Calculated properties

Task: estimate the hybrid DFT (HSE06) result for Li4OCl2 (space group I4/mmm).
Answer: theoretical least direct gap 7.11 eV

Task: estimate the r²SCAN+rVV10 result for V6Rh7Bi7 (space group P1).
Answer: theoretical least direct gap 0.21 eV and theoretical band gap with spin-orbit coupling 0.16 eV